An ordered monolayer of the carboxylic acid C12H24O3 (R-COOH → RCOO* + ½ H2, R = 11-hydroxyundecyl) on pristine Ni(111) was studied in r2SCAN+rVV10 on rev-vdW-DF2 geometries (remark: this kind of calculation missed its lab check), where its packing density with the lowest energy per molecule (out of 3.85, 4.81 and 5.5) equals 3.85 molecules/nm². Within BEEF-vdW on rev-vdW-DF2 geometries, an ordered monolayer of the thiol C18H38S (R-SH → RS* + ½ H2, R = octadecyl) on pristine Nb(110) (remark: this kind of calculation missed its lab check) is found to have a packing density with the lowest energy per molecule (out of 3.72, 4.34 and 5.21) of 4.34 molecules/nm². An ordered monolayer of the carboxylic acid C13H26O2 (R-COOH → RCOO* + ½ H2, R = dodecyl) on bare WC(0001), ending in W was studied in rev-vdW-DF2 (remark: this kind of calculation missed its lab check; at one density or more, a carboxylate has bent over, and binds through its carbon too), where its packing density with the lowest energy per molecule (out of 3.9, 4.55 and 5.47) equals 5.47 molecules/nm². An ordered monolayer of the silanetriol C11H27NO3Si (O-H* + R-Si(OH)3 → O-Si(OH)2R* + H2O, R = 11-aminoundecyl) on α-quartz SiO2(0001) with 9.7 geminal silanols per nm² was studied in r2SCAN+rVV10 on rev-vdW-DF2 geometries (remark: this kind of calculation missed its lab check; the silanes aren't cross-linked; at one density or more, includes a rearrangement of the surface), where its packing density with the lowest energy per molecule (out of 3.25 and 4.87) equals 4.87 molecules/nm². An ordered monolayer of the carboxylic acid C7H5F9O2 (R-COOH → RCOO* + H*, R = 1H,1H,2H,2H-perfluorohexyl, H* on a surface anion) on bare monoclinic ZrO2(-111) was studied in rev-vdW-DF2 (remark: this kind of calculation missed its lab check), where its packing density with the lowest energy per molecule (out of 2.25 and 3.38) equals 2.25 molecules/nm². Within rev-vdW-DF2, an ordered monolayer of the carboxylic acid C7H6O2 (R-COOH → RCOO* + ½ H2, R = phenyl) on bare TiC(100) (remark: this kind of calculation missed its lab check) is found to have a packing density with the lowest energy per molecule (out of 3.06, 3.57 and 4.29) of 4.29 molecules/nm². Within rev-vdW-DF2, an ordered monolayer of the carboxylic acid C13H23F3O2 (R-COOH → RCOO* + ½ H2, R = 12,12,12-trifluorododecyl) on pristine Ag(111) (remark: this kind of calculation missed its lab check) is found to have a packing density with the lowest energy per molecule (out of 3.47, 3.97 and 4.63) of 3.97 molecules/nm². An ordered monolayer of the phosphonic acid C6H6F9O3P (R-PO(OH)2 → RPO3H* + ½ H2, R = 1H,1H,2H,2H-perfluorohexyl) on pristine Co(0001) was studied in rev-vdW-DF2 (remark: this kind of calculation missed its lab check), where its packing density with the lowest energy per molecule (out of 2.72, 3.17 and 3.81) equals 3.81 molecules/nm². Within BEEF-vdW on rev-vdW-DF2 geometries, an ordered monolayer of the phosphonic acid C10H6F17O3P (R-PO(OH)2 → RPO3H* + ½ H2, R = 1H,1H,2H,2H-perfluorodecyl) on bare Pd(111) (remark: this kind of calculation missed its lab check; r2SCAN+rVV10's magnetism here may be an artefact; at one density or more, without spin, though the layer may be magnetic) is found to have a packing density with the lowest energy per molecule (out of 2.54, 3.05 and 3.81) of 3.05 molecules/nm². Within r2SCAN+rVV10 on rev-vdW-DF2 geometries, an ordered monolayer of the sulfonic acid C6H6O3S (R-SO3H → RSO3* + H*, R = phenyl, H* on a surface anion) on clean monoclinic HfO2(001) (remark: this kind of calculation missed its lab check; at one density or more, includes a rearrangement of the surface) is found to have a packing density with the lowest energy per molecule (out of 2.53 and 3.79) of 2.53 molecules/nm². Within rev-vdW-DF2, an ordered monolayer of the thiol C11H22S (R-SH → RS* + H*, R = undec-10-enyl, H* on a surface anion) on clean rutile SnO2(110) slab (remark: this kind of calculation missed its lab check; sensitive to the slab's thickness) is found to have a packing density with the lowest energy per molecule (out of 2.33, 3.11 and 4.66) of 2.33 molecules/nm². Within optB88-vdW on rev-vdW-DF2 geometries, an ordered monolayer of the sulfonic acid C18H38O3S (R-SO3H → RSO3* + H*, R = octadecyl, H* on a surface anion) on bare tetragonal SrTiO3(001), TiO2-ended (remark: this kind of calculation missed its lab check) is found to have a packing density with the lowest energy per molecule (out of 2.2, 3.3 and 4.95) of 3.30 molecules/nm². Within BEEF-vdW on rev-vdW-DF2 geometries, an ordered monolayer of C6H6O (R-OH → RO* + ½ H2, R = phenyl) on pristine Ir(111) (remark: this kind of calculation missed its lab check; at one density or more, a ring has leant over, and binds through its carbons) is found to have a packing density with the lowest energy per molecule (out of 3.93, 4.49 and 5.24) of 3.93 molecules/nm². An ordered monolayer of the thiol C11H22S (R-SH → RS* + H*, R = undec-10-enyl, H* on a surface anion) on bare (10-10)-oriented GaN surface was studied in rev-vdW-DF2 (remark: this kind of calculation missed its lab check), where its packing density with the lowest energy per molecule (out of 2.43, 3.04 and 4.06) equals 3.04 molecules/nm². Within optB88-vdW on rev-vdW-DF2 geometries, an ordered monolayer of the carboxylic acid C13H10O2 (R-COOH → RCOO* + ½ H2, R = biphenyl-4-yl) on pristine Cu(100) (remark: this kind of calculation missed its lab check) is found to have a packing density with the lowest energy per molecule (out of 3.94, 4.51 and 5.26) of 4.51 molecules/nm². An ordered monolayer of the alcohol C12H26O (R-OH → RO* + H*, R = dodecyl, H* on a surface anion) on bare (1-102) surface of α-Al2O3 was studied in r2SCAN+rVV10 on rev-vdW-DF2 geometries (remark: this kind of calculation missed its lab check), where its packing density with the lowest energy per molecule (out of 2.74 and 4.11) equals 4.11 molecules/nm². An ordered monolayer of the carboxylic acid C9H18O2 (R-COOH → RCOO* + ½ H2, R = octyl) on bare (110)-oriented RuAl surface was studied in optB88-vdW on rev-vdW-DF2 geometries (remark: this kind of calculation missed its lab check; r2SCAN+rVV10's magnetism here may be an artefact), where its packing density with the lowest energy per molecule (out of 3.19, 3.99 and 5.32) equals 5.32 molecules/nm². Within BEEF-vdW on rev-vdW-DF2 geometries, an ordered monolayer of the thiol C6HF5S (R-SH → RS* + H*, R = pentafluorophenyl, H* on a surface anion) on bare (10-10)-oriented AlN surface (remark: this kind of calculation missed its lab check) is found to have a packing density with the lowest energy per molecule (out of 2.59, 3.24 and 4.32) of 2.59 molecules/nm². Within optB88-vdW on rev-vdW-DF2 geometries, an ordered monolayer of the phosphonic acid C11H25O4P (R-PO(OH)2 → RPO3H* + ½ H2, R = 11-hydroxyundecyl) on bare (110)-oriented NiAl surface (remark: this kind of calculation missed its lab check) is found to have a packing density with the lowest energy per molecule (out of 3.46 and 4.33) of 4.33 molecules/nm². An ordered monolayer of the carboxylic acid C3H6O2 (R-COOH → RCOO* + ½ H2, R = ethyl) on pristine Ta(110) was studied in r2SCAN+rVV10 on rev-vdW-DF2 geometries (remark: this kind of calculation missed its lab check; at one density or more, a carboxylate has bent over, and binds through its carbon too), where its packing density with the lowest energy per molecule (out of 3.72, 4.35 and 5.21) equals 3.72 molecules/nm². An ordered monolayer of the alkyne C14H26 (R-C≡CH → RCC* + ½ H2, R = dodecyl) on pristine Al(111) was studied in rev-vdW-DF2 (remark: this kind of calculation missed its lab check), where its packing density with the lowest energy per molecule (out of 3.63, 4.15 and 4.84) equals 3.63 molecules/nm². Within r2SCAN+rVV10 on rev-vdW-DF2 geometries, an ordered monolayer of the alkyne C8H6 (R-C≡CH → RCC* + ½ H2, R = phenyl) on bare (100)-oriented TiN surface (remark: this kind of calculation missed its lab check) is found to have a packing density with the lowest energy per molecule (out of 3.2, 3.74 and 4.48) of 3.20 molecules/nm². Within rev-vdW-DF2, an ordered monolayer of C6H6O (R-OH → RO* + ½ H2, R = phenyl) on pristine W(110) (remark: this kind of calculation missed its lab check; at one density or more, a ring has leant over, and binds through its carbons) is found to have a packing density with the lowest energy per molecule (out of 3.54, 4.04 and 4.72) of 4.04 molecules/nm². An ordered monolayer of the carboxylic acid C13H26O2 (R-COOH → RCOO* + H*, R = dodecyl, H* on a surface anion) on bare β-Ga2O3(010) was studied in r2SCAN+rVV10 on rev-vdW-DF2 geometries (remark: this kind of calculation missed its lab check), where its packing density with the lowest energy per molecule (out of 1.46, 2.91 and 4.37) equals 1.46 molecules/nm².